DFT results

Crystal	System	Theory	Isotropic ¹¹B hyperfine coupling constant [MHz]	¹¹B anisotropic hyperfine constant b (A∥ = a + 2b) [MHz]	e²qQ/h for ¹¹B [MHz]	net unpaired spin inside the atomic Voronoi polyhedron [electrons]
c-boron nitride	C_N-V_B complex, charge 0, spin 1, about C3v symmetry, nucleus: B with 3 N at 1.55 to 1.59 Å and 1 C at 1.56 Å, 3.04 Å from the atom with the most spin, mean of 3 alike	PBEsol on HSE06 geometries	1.11	0.53	-1.13	0.005